Task: estimate the SOGGA result for Al8Ta3Y [R3m].
Answer: formation energy from the elements -0.23 eV atom⁻¹

Q: What does DFT (r2SCAN) give for TlGeP [P3m1]?
A: The formation energy from the elements is 0.12 eV atom⁻¹.

Q: What does DFT (r2SCAN) give for Mo3WTa2 [Amm2]?
A: The formation energy from the elements is -0.09 eV atom⁻¹.

Task: estimate the rSCAN result for Rb4I3BrF4 [Amm2] (remark: doubtful: it includes the strain energy of another functional's geometry).
Answer: formation energy from the elements -1.97 eV atom⁻¹

Q: What does DFT (PBEsol) give for BaLaCd2Zn2 [P-3m1]?
A: The formation energy from the elements is -0.29 eV atom⁻¹.

Q: What does DFT (PBEsol) give for LaNiAl [P-62m]?
A: The formation energy from the elements is -0.50 eV atom⁻¹.

Task: estimate the DFT-LDA result for Nb2PdS4TeSe [Cm] (remark: doubtful: it includes the strain energy of another functional's geometry).
Answer: formation energy from the elements -0.85 eV atom⁻¹

Task: estimate the DFT-LDA result for TaNbRu3 [Cmcm].
Answer: formation energy from the elements -0.13 eV atom⁻¹